Computed values

At the r2SCAN level, V_In–Si_In in CuAu-I ordered In0.5Ga0.5As (space group P-4m2, No. 115) (alternating In and Ga (001) layers (actual alloy largely disordered), q = -1, point group Cs) shows a mean distance from Si to 4 As neighbours (for the defect's Si, 64-site cell, one k-point) of 2.432 Å and a net spin moment of 1 μB.